Calculated properties

Within r2SCAN+rVV10, the band of the Si-H stretch of SiH bonded to three Rh (one mode per cell) at the reacting site before the step SiH3* → SiH2* + H* (earlier: SiH4 dissociates at its bond to H) on pristine Rh(111) (1.0 nm² cell) (remark: such values missed their lab check in r2SCAN+rVV10; two H had left the Si atom beforehand, which the equation doesn't show) is found to have a harmonic frequency ω of 2167 1/cm, an anharmonic frequency (Morse estimate) of 2086 1/cm and a harmonic frequency of the deuterated isotopologue (D replacing H) of 1561 1/cm.